DFT results

Al4TeS8 (space group F-43m) by r2SCAN => density ρ 3.07 g/cm^3, formation energy with respect to competing phases 130 meV/atom, cohesive energy per atom 3.92 eV/atom
SrNb2N4 (space group No. 11) by HSE06 => formation enthalpy -1.09 eV/atom